Simulation summary

Calculations on hexagonal YbPdAs (No. 189) with LDA (VWN) yield a density of electronic states g(E) within roughly 0.2 eV on either side of the Fermi level of 2.394 states/eV per atom.
With DFT (PBEsol), we obtain for trigonal BaBi₂Se₆ (No. 162) (remark: doubtful) a density of electronic states g(E) within roughly 0.2 eV on either side of the Fermi level of 0.341 states/eV per atom.
With DFT (LDA), we obtain for cubic RhPb₂ (No. 225) a density of electronic states g(E) within roughly 0.2 eV on either side of the Fermi level of 0.496 states/eV per atom, a mean magnitude of the group velocity on the Fermi surface of 7.428 10⁵ m/s, a Voigt–Reuss–Hill shear modulus of 27.20 GPa, a Young's modulus (Voigt–Reuss–Hill average) of 74.62 GPa, an elastic stiffness coefficient c11 of 147.2 GPa and an elastic stiffness coefficient c12 of 71.82 GPa.
Calculations on monoclinic NiCuAl₄ (No. 12) with r²SCAN+rVV10 yield a density of electronic states g(E) within roughly 0.2 eV on either side of the Fermi level of 0.398 states/eV per atom.
Calculations on La2Ta2C3 (C2/m) with optPBE-vdW yield a density of electronic states g(E) within roughly 0.2 eV on either side of the Fermi level of 0.685 states/eV per atom.
Calculations on hexagonal Fe₆GaGe (No. 187) (biaxially strained by -1% in the (0001) plane) with WC yield a density of electronic states g(E) within roughly 0.2 eV on either side of the Fermi level of 0.636 states/eV per atom, a spin polarization around the Fermi energy of -20.39 % and a max. atomic spin moment ms of 2.199 μB.
With vdW-DF-C09, we obtain for cubic Sc₃Sn (No. 221) a density of electronic states g(E) within roughly 0.2 eV on either side of the Fermi level of 1.951 states/eV per atom and a mean magnitude of the group velocity on the Fermi surface of 1.970 10⁵ m/s.
Calculations on tetragonal MgCo₄In₃ (No. 123) with LDA (VWN) yield a density of electronic states g(E) within roughly 0.2 eV on either side of the Fermi level of 0.496 states/eV per atom.
Calculations on tetragonal TaPd₈ (No. 139) with DFT (PBEsol) yield a density of electronic states g(E) within roughly 0.2 eV on either side of the Fermi level of 0.788 states/eV per atom, a Voigt–Reuss–Hill shear modulus of 76.28 GPa, a Young's modulus (Voigt–Reuss–Hill average) of 204.7 GPa, an elastic stiffness coefficient c11 of 343.8 GPa, an elastic stiffness coefficient c12 of 119.8 GPa and an elastic stiffness coefficient c13 of 185.1 GPa.
With DFT (PBEsol), we obtain for tetragonal Sc₄FeAl₃ (No. 123) (biaxially strained by +0.8% in the (001) plane) a density of electronic states g(E) within roughly 0.2 eV on either side of the Fermi level of 0.374 states/eV per atom and an average in-plane stress (σxx + σyy)/2 (tensile > 0) of 0.867 GPa.
Calculations on monoclinic Zr₃Pt₂Si₄ (No. 12) ((010) in-plane biaxial strain of +1.5%, no out-of-plane cell relaxation) with DFT (PBEsol) yield a density of electronic states g(E) within roughly 0.2 eV on either side of the Fermi level of 0.303 states/eV per atom, a total energy per atom referenced to zero strain of 8.476 meV/atom and an average in-plane stress (σxx + σyy)/2 (tensile > 0) of 5.297 GPa.
Calculations on cubic MoNi₇ (No. 225) (biaxially strained by -3% in the (001) plane) with DFT (PBEsol) (remark: doubtful: the average over energy may be far from the value at the Fermi level itself, and can even change the other way) yield a density of electronic states g(E) within roughly 0.2 eV on either side of the Fermi level of 1.270 states/eV per atom.
Calculations on cubic In₂CaGe (No. 225) with vdW-DF-C09 yield a density of electronic states g(E) within roughly 0.2 eV on either side of the Fermi level of 0.325 states/eV per atom and a mean magnitude of the group velocity on the Fermi surface of 9.552 10⁵ m/s.
Calculations on cubic MnAg₃ (No. 221) with SCAN+rVV10 (remark: not the ground state) yield a density of electronic states g(E) within roughly 0.2 eV on either side of the Fermi level of 0.379 states/eV per atom, a mean magnitude of the group velocity on the Fermi surface of 9.067 10⁵ m/s, a spin polarization around the Fermi energy of -29.41 % and a max. atomic spin moment ms of 4.307 μB.
Calculations on monoclinic Ti₆Si₂BC (No. 12) (biaxially strained by +2% in the (001) plane) with TM yield a density of electronic states g(E) within roughly 0.2 eV on either side of the Fermi level of 0.677 states/eV per atom.
With WC, we obtain for A15 triniobium aluminide a density of electronic states g(E) within roughly 0.2 eV on either side of the Fermi level of 1.555 states/eV per atom.
Calculations on tetragonal CoPtNi₂Si₄ (No. 107) (biaxially strained by +1.2% in the (001) plane) with HISS yield a density of electronic states g(E) within roughly 0.2 eV on either side of the Fermi level of 0.175 states/eV per atom, a total energy per atom referenced to zero strain of 3.270 meV/atom and an average in-plane stress (σxx + σyy)/2 (tensile > 0) of 3.958 GPa.
With SCAN, we obtain for tetragonal Pb₂MnNSb (No. 123) (remark: not the ground state) a density of electronic states g(E) within roughly 0.2 eV on either side of the Fermi level of 0.439 states/eV per atom, a spin polarization around the Fermi energy of -1.86 % and a max. atomic spin moment ms of 4.020 μB.
Calculations on 2H-TaSe2 (P63/mmc) (-1% uniaxial strain along [11-20]) with optB88-vdW yield a density of electronic states g(E) within roughly 0.2 eV on either side of the Fermi level of 0.827 states/eV per atom.
Calculations on monoclinic Ca₃In₂Ge₄ (No. 12) with DFT (r2SCAN) yield a density of electronic states g(E) within roughly 0.2 eV on either side of the Fermi level of 0.124 states/eV per atom.
Calculations on tetragonal Mn₅Pt₄Au (No. 123) with HSE12s (remark: not the ground state) yield a density of electronic states g(E) within roughly 0.2 eV on either side of the Fermi level of 0.231 states/eV per atom and a max. atomic spin moment ms of 4.549 μB.
Calculations on K2NiCoH6 (P-3m1) with hybrid DFT (HSE06) (remark: doubtful: the run may have ended in a false, metastable or unconverged electronic or spin state) yield a density of electronic states g(E) within roughly 0.2 eV on either side of the Fermi level of 0.168 states/eV per atom, a spin polarization around the Fermi energy of -100 % and a max. atomic spin moment ms of 1.101 μB.
With DFT (r2SCAN), we obtain for trigonal BaSrRh₂O₆ (No. 156) (biaxially strained by +3.6% in the (0001) plane) a density of electronic states g(E) within roughly 0.2 eV on either side of the Fermi level of 0.593 states/eV per atom, a total energy per atom referenced to zero strain of 16.05 meV/atom and an average in-plane stress (σxx + σyy)/2 (tensile > 0) of 4.856 GPa.
With DFT (LDA), we obtain for trigonal TaOsAgO₆ (No. 149) (biaxially strained by +1% in the (0001) plane) a density of electronic states g(E) within roughly 0.2 eV on either side of the Fermi level of 0.612 states/eV per atom, a spin polarization around the Fermi energy of 3.65 % and a max. atomic spin moment ms of 0.527 μB.
With DFT (LDA), we obtain for TiPtO4 (Cmmm) a density of electronic states g(E) within roughly 0.2 eV on either side of the Fermi level of 0.119 states/eV per atom.
With DFT (PBEsol), we obtain for orthorhombic Mn₃Co₅ (No. 25) ((001) in-plane biaxial strain of +4.5%, no out-of-plane cell relaxation) (remark: doubtful) a density of electronic states g(E) within roughly 0.2 eV on either side of the Fermi level of 1.373 states/eV per atom, a spin polarization around the Fermi energy of 10.70 %, a max. atomic spin moment ms of 1.385 μB, a total energy per atom referenced to zero strain of 72.43 meV/atom and an average in-plane stress (σxx + σyy)/2 (tensile > 0) of 20.76 GPa.
Calculations on tetragonal TiNi₆Pb (No. 123) with WC yield a density of electronic states g(E) within roughly 0.2 eV on either side of the Fermi level of 0.430 states/eV per atom.
Calculations on Y6In2O (Fm-3m) with DFT (r2SCAN) yield a density of electronic states g(E) within roughly 0.2 eV on either side of the Fermi level of 0.929 states/eV per atom, a Voigt–Reuss–Hill shear modulus of 34.38 GPa, a Young's modulus (Voigt–Reuss–Hill average) of 87.61 GPa, an elastic stiffness coefficient c11 of 100.0 GPa, an elastic stiffness coefficient c12 of 47.02 GPa and an elastic stiffness coefficient c44 of 40.90 GPa.
Calculations on monoclinic Sn₂Si₄GeC (No. 6) (pressure: 6 GPa) with vdW-DF3-opt1 yield a density of electronic states g(E) within roughly 0.2 eV on either side of the Fermi level of 0.115 states/eV per atom.
With BEEF-vdW, we obtain for trigonal La₃BiSe₂ (No. 164) a density of electronic states g(E) within roughly 0.2 eV on either side of the Fermi level of 0.623 states/eV per atom.
With DFT (r2SCAN), we obtain for rhombohedral FeCoNi₃ (No. 160) (pressure: 16 GPa) a density of electronic states g(E) within roughly 0.2 eV on either side of the Fermi level of 0.822 states/eV per atom, a spin polarization around the Fermi energy of -68.27 % and a max. atomic spin moment ms of 2.724 μB.
With DFT (r2SCAN), we obtain for Ta2W5 (C2/m) (+3% biaxial strain in the (001) plane, other dimensions held) a density of electronic states g(E) within roughly 0.2 eV on either side of the Fermi level of 0.403 states/eV per atom, a total energy per atom referenced to zero strain of 55.48 meV/atom and an average in-plane stress (σxx + σyy)/2 (tensile > 0) of 16.99 GPa.